Calculated properties

Q: What does LAK on r2SCAN geometries give for a Zn atom (bonded to 4 O; 2.83 Å from the defect) at interstitial H (charge +1; as a hydroxyl; nearest metals In at 2.5 Å, Zn at 2.6 Å, Zn at 2.8 Å, Ga at 2.9 Å and Zn at 3.2 Å) in underdense amorphous InGaZnO4 of density 5.53 g/cm³ (remark: such values missed their lab check; a learned potential made the glass)?
A: The quadrupole coupling C_Q of ⁶⁷Zn is -20.1 MHz.